Computed values

Compound, Symmetry, Case, experimental value, Theory, Result
Sn2GeS6, P-3m1, on the lattice of Sn2GeSe6, -, vdW-DF3-opt1, theoretical lowest direct band-gap energy E_dir 0.234 eV
orthorhombic I, Cmce, -, band gap = 1.3 eV, sX-LDA, theoretical band-gap energy 1.16 eV